Crystal	Symmetry	Case	Theory	Energy relative to the unstrained cell [meV/atom]	Mean in-plane stress, positive in tension [GPa]
Al4P2AsSb	R3m	+1.5% biaxial strain in the (0001) plane	GFN1-xTB (tight binding)	4.151	1.948
Hg3Zn5S5Se3	P3m1	-1.2% biaxial strain in the (0001) plane	PBEsol	2.172	-1.302